In experiments on BaFCl (phase not stated) at ambient pressure, the density is 4.51 g/cm³ (291 K, tetragonal). According to LDA, BaFCl in F4̄3m (at p = 4 GPa) has a unit cell dimension a of 6.578 angstrom, a calculated density of 4.475 g/cm³, a mean nearest-neighbour distance of 2.848 angstrom, a d_min(Ba–first shell) of 2.848 angstrom, a largest Ba–ligand distance in the first coordination shell of 2.848 angstrom and a volumetric change of -7.006 %. At the PBEsol level, HfZr₂V₂N₅ in R3̄m shows a unit cell dimension a of 3.115 angstrom, a cell parameter along the c axis of 37.12 angstrom, a calculated density of 8.513 g/cm³, a mean nearest-neighbour distance of 2.157 angstrom, a d_min(V–first shell) of 2.090 angstrom and a largest V–ligand distance in the first coordination shell of 2.158 angstrom. At the PBE level, Pb2ZrNbO6 in P4/mmm shows a unit cell dimension a of 4.136 angstrom, a cell parameter along the c axis of 8.278 angstrom, a calculated density of 8.145 g/cm³, a mean nearest-neighbour distance of 2.223 angstrom, a d_min(Pb–first shell) of 2.922 angstrom and a largest Pb–ligand distance in the first coordination shell of 2.929 angstrom. According to PBEsol, NaLaTa₂O₆ in P4/mmm (ε_biax = -2% in the (110) plane) has a unit cell dimension a of 4.005 angstrom, a cell parameter along the c axis of 7.810 angstrom, a calculated density of 8.221 g/cm³, a mean nearest-neighbour distance of 2.130 angstrom, a d_min(Na–first shell) of 2.775 angstrom and a largest Na–ligand distance in the first coordination shell of 2.888 angstrom.